Calculated properties

RuFeP4 (P2/m), neutral ruthenium monovacancy, 24-atom cell, from the pure elements
functional: DFT-r2SCAN
E_f: 4.30 eV

Ga3AlNP3 (P3m1), neutral interstitial gallium, 32-atom cell, from the pure elements
functional: DFT-r2SCAN
E_f: 2.08 eV

VMn2Zn (P4/mmm), neutral zinc on the vanadium site, 32-atom cell, from the pure elements
functional: MACE-MPA-0 (machine-learned potential)
E_f: 0.74 eV

Zn2HfO4 (Imma), neutral O vacancy (next to 2 Hf and 2 Zn), 28-atom cell, from the pure elements
functional: DFT-HSE06
remark: doubtful: it includes the strain energy of another functional's geometry
E_f: 5.57 eV

MnPd2O6 (P-31m), neutral Pd vacancy, 27-atom cell, from the pure elements
functional: r2SCAN+rVV10
E_f: 5.16 eV

TiV2Mn (Immm), neutral vanadium on the manganese site, 36-atom cell, from the pure elements
functional: DFT-PBEsol
E_f: 0.99 eV

Ca2Zn2As3 (P-1), neutral As-on-Ca antisite (10-fold site), 28-atom cell, from the pure elements
functional: DFT-HSE06
remark: doubtful: it includes the strain energy of another functional's geometry
E_f: 4.36 eV

BaCaAu2As2 (P-3m1), neutral calcium on the barium site, 24-atom cell, from the pure elements
functional: vdW-DF3-opt1
remark: doubtful: it includes the strain energy of another functional's geometry
E_f: 0.65 eV

WVS2Se2 (P1), neutral selenium monovacancy (site 2 of 4), 24-atom cell, from the pure elements
functional: PET-OMAD-S (machine-learned potential)
remark: doubtful: it includes the strain energy of another functional's geometry
E_f: 3.11 eV

Li4Sr3Ge2N6 (C2/m), neutral nitrogen monovacancy (4-fold site), 45-atom cell, from the pure elements
functional: DFT (LDA)
remark: doubtful: it includes the strain energy of another functional's geometry
E_f: 3.58 eV

Sc6As5Se (C2/m), neutral selenium on the arsenic site (site 3 of 3), 36-atom cell, from the pure elements
functional: DFT-PBEsol
E_f: -0.73 eV

TaWSe2Te2 (P3m1), neutral Ta vacancy (next to 6 Se), 36-atom cell, from the pure elements
functional: r2SCAN-L
remark: doubtful: it includes the strain energy of another functional's geometry
E_f: 3.47 eV

La4Pt3Au (Pmm2), neutral La vacancy (next to 2 Au and 5 Pt), 32-atom cell, from the pure elements
functional: WC
remark: doubtful: it includes the strain energy of another functional's geometry
E_f: 3.85 eV

Sr2TeBr2 (R-3m), neutral bromine on the tellurium site, 35-atom cell, from the pure elements
functional: MACE-MPA-0+D3(BJ) (machine-learned potential)
E_f: -0.21 eV

Sc3In2GaN6 (P-3m1), neutral N vacancy (next to 6 Sc), 36-atom cell, from the pure elements
functional: DFT-PBEsol
E_f: 3.73 eV

Cs3As (P63cm), neutral cesium monovacancy (next to 4 As and 8 Cs), 24-atom cell, Cs-rich
functional: DFT-PBEsol
E_f: 0.73 eV